First-principles data

1. B2 TiRh [Pm-3m]: DFT-LDA (remark: doubtful) average vF 3.005 10⁵ m/s
2. CrW2CN2 [Amm2], ε_[100] = -0.5%, uniaxial: GGA-PBEsol unit-cell parameter a 2.748 angstrom, b 2.831 angstrom, c lattice constant 14.58 angstrom, theoretical density 13.46 g cm⁻³, mean distance to the closest neighbouring atom 2.120 angstrom, shortest C–neighbor distance in the first coordination shell 2.155 angstrom
3. CdZn3Te4 [Amm2], ε_[001] = +2.4%, uniaxial: GGA-PBE unit-cell parameter a 4.395 angstrom, b 8.804 angstrom, c lattice constant 12.87 angstrom, theoretical density 5.463 g cm⁻³, mean distance to the closest neighbouring atom 2.699 angstrom, shortest Zn–neighbor distance in the first coordination shell 2.662 angstrom
4. Ga3Ge2 [P4/mbm]: r²SCAN ΔEf 0.31 eV/atom
5. InCrO3 [R3c]: r²SCAN (remark: doubtful: it includes the strain energy of another functional's geometry) ΔEf -2.10 eV/atom
6. molybdenum diselenide, two-dimensional crystal, at the lattice parameters of MoS2: DFT-LDA mean distance to the closest neighbouring atom 2.485 angstrom, vertical distance between the top and bottom atoms 3.420 angstrom, ⟨dNN⟩ (Se site, 3-fold coordination) 2.485 angstrom
7. HfNbGe2 [R-3m]: GGA-PBE volume per atom 19.0 Å³/atom
8. CsKPb2I6 [P4/mmm]: GGA-PBEsol volume per atom 48.9 Å³/atom
9. W3VS7Se [P3m1]: optB88-vdW (remark: doubtful: it includes the strain energy of another functional's geometry) ΔEf -0.99 eV/atom
10. vanadium(III) oxybromide, two-dimensional crystal: r²SCAN mean distance to the closest neighbouring atom 2.155 angstrom, vertical distance between the top and bottom atoms 5.499 angstrom, unit-cell parameter a 3.427 angstrom, b 3.773 angstrom, ⟨dNN⟩ (V site, 4-fold coordination) 2.039 angstrom
11. Pb2GeSe3 [P-3m1], +1% biaxial strain in the (10-10) plane: GGA-PBEsol volume per atom 26.2 Å³/atom
12. indium monosulfide [F-43m]: GGA-PBE (remark: doubtful: it includes the strain energy of another functional's geometry) ΔEf -0.26 eV/atom; vs lab value: InS (Pnnm): formation enthalpy = -33.6 kcal/mol (298 K, combustion calorimetry)
13. Sc2GaAlO6 [P-6m2]: GGA-PBEsol (remark: without LO-TO splitting) top zone-centre optical mode 751 cm⁻¹
14. Ti7V [P-6m2]: PET-OMat-S (machine-learned potential) volume per atom 16.9 Å³/atom
15. titanium dioxide [P3121], ε_[0001] = -0.75%, uniaxial: DFT-LDA (remark: doubtful: it includes the strain energy of another functional's geometry) energy relative to the unstrained structure -0.563 meV atom⁻¹
16. TaSnS3Se, sheet: r²SCAN (remark: doubtful) work function Φ 5.40 eV
17. Na2Cr2O3F2 [C2/m]: PBE+U volume per atom 13.1 Å³/atom
18. ZrSn3S8 [R-3m], ε_[0001] = +1.6%, uniaxial: GGA-PBE softest optical mode frequency at q = 0 (negative if unstable) -31.75 cm⁻¹
19. GdCuAl3 [I4mm]: GGA-PBEsol ΔEf -0.45 eV/atom
20. VSnSe2S2 [P3m1], uniaxial ε_[1-100] = -4.5%, ε⊥ = 0: PBE+D3(BJ) mean distance to the closest neighbouring atom 2.478 angstrom, shortest V–neighbor distance in the first coordination shell 2.353 angstrom, d_max from V to its first coordination shell 2.555 angstrom
21. Sr2Fe2O5 [Cc]: r²SCAN net magnetization 0.00 Bohr magnetons per atom
22. Ge3C [P3m1], -0.8% equibiaxial strain in (0001): GFN1-xTB (tight binding) electronic DOS in a window of about ±0.2 eV centered on the Fermi energy 0.132 states/eV per atom, energy relative to the unstrained structure 1.320 meV atom⁻¹, mean in-plane stress σ∥ (positive = tensile) -1.480 GPa
23. diniobium carbide [P-3m1], under an applied pressure of 3 GPa: GGA-PBE volume per atom 14.0 Å³/atom
24. FeOCl-type titanium nitride bromide, uniaxial ε_[001] = -4.5%, ε⊥ = 0: HSE computed direct gap Eg,dir 1.567 eV